formula	symmetry	case	method	remark	result
cubic AlP	F-43m	Mg_Al at the P core of the 30° Shockley partial dislocation, Burgers vector 1/6⟨112⟩, line along ⟨110⟩, glide plane (111), core structure: glide set, with its core atoms paired along the line, one defect per 15.5 Å of line	r²SCAN	this method missed its lab check in Si; includes the potential of a charged line, which depends on the cell	defect–dislocation binding energy at EF = EV + 1.04 eV, positive for attraction 0.64 eV; defect–dislocation binding energy at EF = EV + 1.38 eV, positive for attraction 0.64 eV
cubic ZnS	F-43m	S substituting for Zn at the Zn core of a 30° Shockley partial, Burgers vector 1/6⟨112⟩, line along ⟨110⟩, glide plane (111), core structure: glide set, unreconstructed, one defect per 15.2 Å of line	r²SCAN	this method missed its lab check in Si; includes the potential of a charged line, which depends on the cell	defect–dislocation binding energy at EF = EV + 0.99 eV, positive for attraction 1.98 eV; defect–dislocation binding energy at EF = EV + 1.88 eV, positive for attraction 3.32 eV
SiC	F-43m	O on C's site at the perfect screw dislocation, Burgers vector 1/2⟨110⟩, line along ⟨110⟩, core structure: glide set, reconstructed with a double period, one defect per 12.3 Å of line	HSE06 on r²SCAN geometries	the same calculation in r2SCAN missed its lab check in Si	defect–dislocation binding energy at EF = EV + 0.49 eV, positive for attraction 1.87 eV; defect–dislocation binding energy at EF = EV + 2.23 eV, positive for attraction 3.23 eV
BAs	F-43m	Ge on B's site at the As core of the 30° Shockley partial, Burgers vector 1/6⟨112⟩, line along ⟨110⟩, glide plane (111), core structure: glide set, with its core atoms paired along the line, one defect per 13.5 Å of line	HSE06 on r²SCAN geometries	the same calculation in r2SCAN missed its lab check in Si; includes the potential of a charged line, which depends on the cell	binding energy to the dislocation (positive = attractive) for a mid-gap Fermi level, charge state -1 at the core and +1 in the bulk 0.69 eV; Eb to the dislocation (q = +1, Eb > 0 attractive) 0.49 eV
GaAs	F-43m	interstitial F at the Ga core of the 90° Shockley partial, Burgers vector 1/6⟨112⟩, line along ⟨110⟩, glide plane (111), core structure: glide set, with the double-period reconstruction, one defect per 16.0 Å of line	r²SCAN	this method missed its lab check in Si; includes the potential of a charged line, which depends on the cell	defect–dislocation binding energy at EF = EV + 0.21 eV, positive for attraction 2.13 eV; defect–dislocation binding energy at EF = EV + 0.82 eV, positive for attraction 0.91 eV
GaP	F-43m	interstitial Li at the Ga core of the Lomer edge dislocation, Burgers vector 1/2⟨110⟩, line along ⟨110⟩, glide plane (001), core structure: 5/7 ring, one defect per 15.4 Å of line	HSE06 on r²SCAN geometries	the same calculation in r2SCAN missed its lab check in Si; includes the potential of a charged line, which depends on the cell; the crystal between the cell's cores is strongly sheared	defect–dislocation binding energy at EF = EV + 0.5 eV, positive for attraction 0.81 eV; defect–dislocation binding energy at EF = EV + 1.59 eV, positive for attraction 0.81 eV
hexagonal ZnO	P63mc	Na substituting for Zn at a mixed (a+c) threading dislocation, b = 1/3⟨11-23⟩, line direction [0001], slip plane (1-100), lowest-energy core found, one defect every 10.4 Å along the line	HSE06 on r²SCAN geometries	the same calculation in r2SCAN missed its lab check in Si; may not be converged with the cell's size	defect–dislocation binding energy at EF = EV + 0.14 eV, positive for attraction 2.69 eV; defect–dislocation binding energy at EF = EV + 2.45 eV, positive for attraction 0.75 eV
cubic Si	Fd-3m	substitutional Cd on the Si site at the 90° Shockley partial dislocation, Burgers vector 1/6⟨112⟩, line along ⟨110⟩, glide plane (111), core structure: glide set, with the single-period reconstruction, one defect per 15.4 Å of line	dielectric-dependent r²SCAN hybrid on r²SCAN geometries	the same calculation in r2SCAN missed its lab check	binding energy to the dislocation (positive = attractive) for a mid-gap Fermi level, charge state 0 at the core and -1 in the bulk 1.30 eV
cubic InP	F-43m	Al_In at the P core of the 30° Shockley partial dislocation, Burgers vector 1/6⟨112⟩, line along ⟨110⟩, glide plane (111), core structure: glide set, with its core atoms paired along the line, one defect per 16.7 Å of line	dielectric-dependent r²SCAN hybrid on r²SCAN geometries	the same calculation in r2SCAN missed its lab check in Si	Eb to the dislocation (q = 0, Eb > 0 attractive) 0.15 eV
cubic Ge	Fd-3m	substitutional As on the Ge site at the 90° Shockley partial dislocation, Burgers vector 1/6⟨112⟩, line along ⟨110⟩, glide plane (111), core structure: glide set, with the single-period reconstruction, one defect per 16.1 Å of line	r²SCAN	this method missed its lab check in Si	binding energy to the dislocation (positive = attractive) for a mid-gap Fermi level, charge state -1 at the core and +1 in the bulk 0.49 eV; Eb to the dislocation (q = +1, Eb > 0 attractive) 0.22 eV
cubic Pt	Fm-3m	substitutional Mn (Pt site) at the 1/2⟨110⟩ dislocation of 60° character, dislocation with b = 1/2⟨110⟩ lying along ⟨110⟩ in the (111) slip plane, defect–image distance 8.3 Å along the line	r²SCAN on PBEsol geometries	this method missed its lab check in other metals; relaxed with another moment than this method's; only the best place tried, as it's hardly bound or is repelled	segregation energy to the dislocation, sign chosen so that positive means attraction -0.01 eV
cubic C	Fd-3m	C vacancy at the interstitial-type Frank partial dislocation, Burgers vector 1/3⟨111⟩, line along ⟨110⟩, fault plane (111), core structure: 5/7 ring, with every atom fourfold, one defect per 10.1 Å of line	HSE06 on r²SCAN geometries	the same calculation in r2SCAN missed its lab check in Si	binding energy to the dislocation (positive = attractive) for a mid-gap Fermi level, charge state 0 at the core and -1 in the bulk 6.67 eV; Eb to the dislocation (q = 0, Eb > 0 attractive) 7.05 eV; Eb to the dislocation (q = -1, Eb > 0 attractive) 5.70 eV
hexagonal GaN	P63mc	interstitial O atom at a perfect basal ⟨a⟩ screw dislocation, Burgers vector 1/3⟨11-20⟩, line along ⟨11-20⟩, core structure: shuffle set, in the middle of a six-membered ring, one defect per 12.7 Å of line	dielectric-dependent r²SCAN hybrid on r²SCAN geometries	the same calculation in r2SCAN missed its lab check in Si; the core shifts or is rebuilt, so it depends on the defects' spacing	Eb to the dislocation (q = 0, Eb > 0 attractive) 3.88 eV
AlAs	F-43m	interstitial Cu at the Al core of the 90° Shockley partial, Burgers vector 1/6⟨112⟩, line along ⟨110⟩, glide plane (111), core structure: glide set, with the double-period reconstruction, one defect per 16.1 Å of line	r²SCAN	this method missed its lab check in Si; includes the potential of a charged line, which depends on the cell	Eb to the dislocation (q = +1, Eb > 0 attractive) 1.04 eV
cubic AlSb	F-43m	Be_Al at the Sb core of the 30° Shockley partial dislocation, Burgers vector 1/6⟨112⟩, line along ⟨110⟩, glide plane (111), core structure: glide set, with its core atoms paired along the line, one defect per 17.5 Å of line	r²SCAN	this method missed its lab check in Si; includes the potential of a charged line, which depends on the cell	Eb to the dislocation (q = -1, Eb > 0 attractive) 0.25 eV
GaSb	F-43m	Ga vacancy at the Ga core of the 90° Shockley partial, Burgers vector 1/6⟨112⟩, line along ⟨110⟩, glide plane (111), core structure: glide set, with the double-period reconstruction, one defect per 17.3 Å of line	r²SCAN	this method missed its lab check in Si; includes the potential of a charged line, which depends on the cell	defect–dislocation binding energy at EF = EV + 0.07 eV, positive for attraction 1.23 eV; defect–dislocation binding energy at EF = EV + 0.37 eV, positive for attraction 0.59 eV
AlN	P63mc	Al vacancy at the perfect basal screw dislocation, Burgers vector 1/3⟨11-20⟩, line along ⟨11-20⟩, core structure: shuffle set, in the middle of a six-membered ring, one defect per 12.4 Å of line	HSE06 on r²SCAN geometries	the same calculation in r2SCAN missed its lab check in Si; the core shifts or is rebuilt, so it depends on the defects' spacing	binding energy to the dislocation (positive = attractive) for a mid-gap Fermi level, charge state -1 at the core and -3 in the bulk 3.00 eV; Eb to the dislocation (q = +1, Eb > 0 attractive) 3.70 eV; Eb to the dislocation (q = 0, Eb > 0 attractive) 3.47 eV; Eb to the dislocation (q = -1, Eb > 0 attractive) 3.47 eV; Eb to the dislocation (q = -3, Eb > 0 attractive) 2.22 eV
cubic Nb	Im-3m	rhenium replacing niobium at the pure edge (1/2)⟨111⟩ dislocation, dislocation with b = 1/2⟨111⟩ lying along ⟨112⟩ in the (110) slip plane, defect–image distance 8.0 Å along the line	PBEsol	the same calculation in r2SCAN missed its lab check in other metals; only the best place tried, as it's hardly bound or is repelled	segregation energy to the dislocation, sign chosen so that positive means attraction -0.08 eV
cubic Ta	Im-3m	Ta-site Mo at an edge dislocation with b ∥ ⟨100⟩, dislocation with b = ⟨100⟩ lying along ⟨011⟩ in the (011) slip plane, defect–image distance 9.3 Å along the line	r²SCAN on PBEsol geometries	this method missed its lab check	segregation energy to the dislocation, sign chosen so that positive means attraction 0.17 eV
cubic CdTe	F-43m	Ag_i at the Cd core of the interstitial Frank partial dislocation, b = 1/3⟨111⟩, line direction ⟨110⟩, stacking fault on (111), lowest-energy core structure found, one defect per 18.5 Å of dislocation line	dielectric-dependent r²SCAN hybrid on r²SCAN geometries	the same calculation in r2SCAN missed its lab check in Si; includes the potential of a charged line, which depends on the cell	Eb to the dislocation (q = +1, Eb > 0 attractive) 0.61 eV
cubic Au	Fm-3m	substitutional Os (Au site) at the 1/2⟨110⟩ dislocation of 60° character, dislocation with b = 1/2⟨110⟩ lying along ⟨110⟩ in the (111) slip plane, defect–image distance 8.7 Å along the line	RPBE on PBEsol geometries	the same calculation in r2SCAN missed its lab check in other metals	segregation energy to the dislocation, sign chosen so that positive means attraction 0.07 eV